First-principles data

## Pd5Se4 [P21/c], (010) surface, 4.6 Å film
HISS results
remark: doubtful: it includes the strain energy of another functional's geometry
surface energy: 0.73 J/m2

## tetragonal ordered Sr3In0.5Al0.5 [#139], (100) face, 14.3-Å-thick slab
rMS-RPBEl results
remark: doubtful: it includes the strain energy of another functional's geometry
surface energy: 0.38 J/m2

## monoclinic Ba2Mg2ScBi4 [#12], (001) face, 7.2-Å-thick slab
r2SCAN meta-GGA results
surface energy: 0.48 J/m2

## tetragonal Lu2Au2In [#127], (100) face, 11.6-Å-thick slab
HISS results
remark: doubtful: it includes the strain energy of another functional's geometry
surface energy: 1.45 J/m2

## rhombohedral ZrV3C4 [#166], (11-20) face, 7.5-Å-thick slab
vdW-DF3-opt1 results
remark: doubtful: it includes the strain energy of another functional's geometry
surface energy: 3.16 J/m2

## monoclinic AgGaSTe [#9], (010) face, 12.7-Å-thick slab
HSE06 hybrid DFT results
surface energy: 0.27 J/m2

## MgPb4Se5 [C2/m], (100) surface, 6.1 Å film
PET-OMAD-S (machine-learned potential) results
surface energy: 0.45 J/m2

## GaAl4P2Sb3 [Cm], (010) surface, 6.2 Å film
SevenNet-l3i5 (machine-learned potential) results
surface energy: 0.58 J/m2